HSE06 hybrid DFT gives a (110) film of PtAg (about 8 Å thick ({100} on the underlying cubic axes), with Cu for the outermost Ag) a density of states within about 0.2 eV of the Fermi level of 0.325 states/eV per atom.

HSE06 hybrid DFT gives the (0 1 0) surface of BaSn₅Te₆ in C2/m (13.6 Å slab) a calculated smallest direct gap of 0.973 eV.

r2SCAN meta-GGA gives the (1 0 1) surface of rutile-type O₂W (7.1 Å slab) a mean distance to the nearest neighbour of 1.924 Å, a distance between the film's outermost nuclei of 5.841 Å and a shortest distance between two atoms of 1.858 Å.

HSE06 hybrid DFT gives a (100) surface slab of In₃Ru (~10 Å thick, outermost In replaced by Ga) a calculated band gap of 0.0 eV.

HISS predicts that the (10-11) surface of Ba₂H₂Se in P-3m1 (17.3 Å slab) has an electron affinity of 0.7 eV.

r2SCAN meta-GGA predicts that the (0 0 1) surface of AsTi in P2₁3 (12.5 Å slab) has a density of states within about 0.4 eV of the Fermi level of 0.554 states/eV per atom.

HSE06 hybrid DFT predicts that the (1 0 0) surface of CuIr₂Nb in I4/mmm (3.9 Å slab) has a calculated band gap of 0.0 eV.

r2SCAN meta-GGA predicts that Pb on the Sn site (PbSn) (site 1 of 5) in Ge₂Si₅Sn₅ in P1 (on 1 of 10 sublattice sites) has a lattice constant a of 4.221 Å, a lattice constant b of 7.330 Å, a lattice constant c of 11.11 Å, a mean distance from the doped site to its 4 nearest neighbours of 2.720 Å and a change in volume per atom of 0.611 %.

r2SCAN meta-GGA predicts that a neutral Ti antisite on the Ru site (TiRu) (site 1 of 3) in Ru₅SiTi₄ in P4/mmm (40-atom host supercell) has a density of states within about 0.4 eV of the Fermi level of 0.353 states/eV per atom.

DFT (PBEsol) predicts that AuCuF6 in R-3 has a formation energy of -1.2 eV per atom.

HSE06 hybrid DFT predicts that a (110) surface slab of AuBa₂P (slab thickness of about 8 Å, surface indexed in the ordered cell) has a calculated smallest direct gap of 0.702 eV.

r2SCAN meta-GGA gives a neutral vacancy on the Ni sublattice (VNi) (12-fold site) in CIn₂Ni₆ in P4/mmm (36-atom host supercell) a mean outward shift of the defect site's first shell of neighbours of -0.003 Å and a largest shift of a host atom of 0.175 Å.

DFT (PBEsol) predicts that CCrGaTa in P-3m1 has a lowest optical phonon at the zone centre (negative if imaginary) of 80.58 cm⁻¹.

r2SCAN meta-GGA predicts that Bi₄PdRh in P4/mmm has a lattice constant a of 4.763 Å, a lattice constant c of 6.763 Å, a density of 11.31 g/cm³, a mean distance to the nearest neighbour of 2.905 Å and a shortest distance between two atoms of 2.897 Å.

DFT (PBEsol) predicts that Al₂As₃Ga₄PSb₂ in P1 has a volume of 24 Å³ per atom.

HSE06 hybrid DFT gives a neutral Ga vacancy (next to 3 As and 1 P) in Ga3P2As in Pmn21 (24-atom cell, from the pure elements) (remark: doubtful: it includes the strain energy of another functional's geometry) a formation energy of 4.4 eV.

HSE06 hybrid DFT predicts that Zn on the In site (ZnIn) in Ag₇Au₃In₂ in P2/m (on 1 of 4 sublattice sites) has a density of states within about 0.4 eV of the Fermi level of 0.238 states/eV per atom.

mBEEF predicts that the (110) surface of MoCoGa in F-43m (7.9 Å film) has a work function of 4.5 eV.

DFT-LDA predicts that Ba₂PdSe in R-3m (remark: doubtful) has a mean electron effective mass of 0.20 electron masses.

HSE06 hybrid DFT predicts that the (1 1 0) surface of CuMgNiY in F-43m (6.9 Å slab) has a calculated band gap of 0.0 eV.

r2SCAN+D3(BJ)-ATM predicts that a neutral vacancy on the K sublattice (VK) in KN₂Ta in I-42d (32-atom supercell, elemental reference states) has a formation energy of 3.5 eV.

HSE06 hybrid DFT gives the (1 1 1) surface of fluorite O₂Pa (12.5 Å slab) (remark: doubtful: it includes the strain energy of another functional's geometry) a surface energy of 1.0 J/m².

PET-OMat-S (machine-learned potential) gives a neutral La interstitial in La2YNi in Pnma (32-atom cell, from the pure elements) a formation energy of 1.9 eV.

r2SCAN meta-GGA gives Fe on the As site (FeAs) in famatinite-type AsCu₃Se₄ (on 1 of 4 sublattice sites) a lattice constant a of 5.542 Å, a lattice constant c of 11.03 Å, a mean distance from the doped site to its 4 nearest neighbours of 2.372 Å and a change in volume per atom of -1.106 %.

DFT (PBEsol) predicts that the (0 1 0) surface of MoTi in Pmmn (14.1 Å slab) has a density of states within about 0.2 eV of the Fermi level of 1.175 states/eV per atom.

r2SCAN+rVV10 gives a neutral interstitial O atom (Oᵢ) in AlFe₂Ti in P4/mmm (32-atom host supercell) (remark: doubtful: the cells may be in different spin or electronic states, so their differences needn't come from the stated change) a density of states within about 0.4 eV of the Fermi level of 0.487 states/eV per atom, a spin polarisation near the Fermi level of -17.47 %, a net spin moment of the cell of 8.2 μB and a largest spin moment on one atom of 2.154 μB.

HSE06 hybrid DFT gives Cu₃SSe₃Ta in R3m a mean electron effective mass of 1.04 electron masses.

DFT-LDA gives a neutral vacancy on the Hg sublattice (VHg) in CsHgRbSn in Amm2 (32-atom host supercell) a largest spin moment on one atom of 0.000 μB.

r2SCAN meta-GGA gives W on the Zr site (WZr) in OZr₃ in R-3c (4.17% W doping) a lattice constant a of 5.645 Å, a lattice constant c of 15.50 Å, a mean distance from the doped site to its 2 nearest neighbours of 2.181 Å and a change in volume per atom of -1.389 %.

HSE06 hybrid DFT gives a (110) film of CsSnS3 (about 7 Å thick, with Se for the outermost S) a calculated band gap of 2.9 eV.

r2SCAN meta-GGA gives the (1 0 0) surface of As₂BaNbRh in I-4m2 (12.2 Å slab) a density of states within about 0.2 eV of the Fermi level of 0.541 states/eV per atom.

DFT (PBEsol) gives Zn substituting for Au in AuCu4Sn3 in Pmm2 (1 in 4) a density of states within about 0.4 eV of the Fermi level of 0.384 states/eV per atom.